powellite (CaMoO4) (biaxially strained by +2% in the (001) plane, cell otherwise fixed) was studied in DFT (r2SCAN), where its static relative permittivity equals 12. In experiments on unstrained CaMoO4 (scheelite, I41/a), the static permittivity is 9.5 (ceramic, microwave, 2% Mo excess, sintered at 1000 C). trigonal SrAlSi2 (P-3m1) was studied in SevenNet-l3i5 (machine-learned potential), where its elastic constant C44 equals 24.60 GPa, its Voigt-Reuss-Hill Poisson ratio ν_VRH equals 0.342, its polycrystalline longitudinal elastic wave velocity vl equals 5.371 km s⁻¹, its polycrystalline shear wave velocity equals 2.630 km s⁻¹ and its θD from elastic constants equals 309.0 K. Within PET-OMAD-S (machine-learned potential), WRu3Cu2 (P4/mmm) is found to have an elastic constant C44 of 133.7 GPa, a Voigt-Reuss-Hill Poisson ratio ν_VRH of 0.337, a polycrystalline longitudinal elastic wave velocity vl of 5.277 km s⁻¹, a polycrystalline shear wave velocity of 2.615 km s⁻¹ and a θD from elastic constants of 369.4 K. Within EV93, rhombohedral NaYIn2Cl6 (R3) is found to have a calculated lowest direct band-gap energy E_dir of 4.062 eV.